First-principles data

Compound, Symmetry, Case, Theory, Remark, Result, measured
CsBaTa3Ru8In2Sn5, "Pmm2, orthorhombic", -, r2SCAN+rVV10, the magnetic order is undecided, magnetic moment 0.04 μ_B/atom, -
Hf5As4, "C2/m, monoclinic", -, r²SCAN, -, magnetic moment 0.00 μ_B/atom, -
Sr2Ag5Zn5, "Pmmm, orthorhombic", -, r²SCAN, -, bulk elastic modulus 68 GPa, -
chalcopyrite BeSnP2, -, -, r2SCAN+rVV10, -, V/N 19.7 A^3/atom, -
Al3BC, "P63mc, hexagonal", -, r²SCAN, -, formation energy per atom -0.17 eV per atom, -
ScNb2Tc2, I4/mmm, -, r²SCAN, -, formation energy per atom -0.34 eV per atom, -
InVF3, "Pm-3m, cubic", "(100) surface plane, against: Si", "HSE06, as a correction to r2SCAN+rVV10", from the mean of two faces 0.7 eV apart, HSE06 ionization potential 4.07 eV; EA (HSE06) 1.83 eV, -
LaCuBi2, "P4/nmm, tetragonal", (112) surface plane, r2SCAN+rVV10, -, surface energy σ 0.90 J/m², -
W3TeSe5, "Cmc21, orthorhombic", -, r2SCAN+rVV10, -, mass density 9.18 g/cm³; signed distance to the hull of all other phases (positive above) 15 meV atom⁻¹; crystal binding energy relative to isolated atoms 5.09 eV per atom, -
Zr4Tl2AlN2, "R3m, rhombohedral", -, r²SCAN, -, formation energy per atom -0.94 eV per atom, -
Mg3BN3, "P4/mmm, tetragonal", -, DD-r2SCANH, -, calculated bandgap 1.96 eV, -
NaHf3Zr6Al6C12Bi2, "P-3m1, trigonal", -, r²SCAN, -, weighted surface energy γ̄ (Wulff shape) 0.65 J/m²; dominant facet family's share of the equilibrium crystal shape (ECS) area 76 %; flatness of the Wulff construction 6.22; elongation of the equilibrium crystal habit 1; formation energy at a particle size of 5 nm -0.573 eV per atom, -
KInSe2, "I4/mcm, tetragonal", -, r²SCAN, -, bulk elastic modulus 24 GPa, -
Ag2GeTe3, "Cc, monoclinic", -, r2SCAN+rVV10, -, calculated bandgap 0.91 eV, Ag2GeTe3 (phase not stated): band gap 0.25 eV (electrical)
LiZrNbN3, "Cmcm, orthorhombic", (010) surface plane, GGA-PBEsol, -, workfunction 3.27 eV, -
Sc3Cu3Sb4, "I-43d, cubic", -, r²SCAN, -, V/N 20.0 A^3/atom, -
Mg12AsTe10Br, "P-42m, tetragonal", -, r2SCAN+rVV10, -, elastic shear modulus 13 GPa; Young modulus 34 GPa, -
Hf6Zr2Si7S3, Cmcm, -, r²SCAN, -, V/N 17.1 A^3/atom, -
Ac2AsSe, "R-3m, rhombohedral", -, r²SCAN, -, bulk elastic modulus 65 GPa, -
CaCl2, Pa-3, -, r²SCAN, -, magnetic moment 0.00 μ_B/atom, -
NdMo2Fe10, "Immm, orthorhombic", -, r²SCAN, 4f levels left out, calculated bandgap 0.00 eV, -
ZrTiFeNiSb2, "R3m, rhombohedral", (11-20) surface plane, r2SCAN+rVV10, -, E_vac − E_CBM (semilocal DFT) 3.30 eV; ionisation potential from a semi-local functional 4.36 eV, -
orthorhombic PdSi, -, -, r²SCAN, -, bulk elastic modulus 163 GPa, -
MgMn4Ta4Nb4O24, "P1, triclinic", -, HSE, -, largest atomic magnetic moment 4.24 Bohr magnetons; magnetization 0.00 T; energy advantage of parallel spin alignment over the best alternative arrangement -4 meV per magnetic atom, -
ScIn2GaO6, "R3, rhombohedral", -, QSGW with the vertex, -, vertex-corrected QSGW band gap 5.19 eV; Eg^dir (QSGW + vertex) 5.22 eV, -
Hf3Ta2Si3B, P63/mcm, -, r²SCAN, -, mass density 11.65 g/cm³; crystal binding energy relative to isolated atoms 6.97 eV per atom; Fermi-level density of states 0.256 per eV per atom, -
Mg3Si2, "P4/mbm, tetragonal", -, r²SCAN, -, V/N 19.0 A^3/atom, -
Zr2SbO3, "P4/nmm, tetragonal", -, r²SCAN, -, bulk elastic modulus 161 GPa, -
KLa8AlTi3Ta8O40, "P-1, triclinic", -, r²SCAN, -, mass density 6.05 g/cm³; signed distance to the hull of all other phases (positive above) 114 meV atom⁻¹; crystal binding energy relative to isolated atoms 7.07 eV per atom, -
TlPt2Se3, P-3m1, -, HSE, -, calculated bandgap 0.99 eV, -
Sr6PbGeO2, R32, -, r²SCAN, -, mass density 5.22 g/cm³; signed distance to the hull of all other phases (positive above) 10 meV atom⁻¹; crystal binding energy relative to isolated atoms 3.93 eV per atom, -
BiGaO3, R-3, -, HSE, -, calculated minimum direct band gap 4.08 eV, -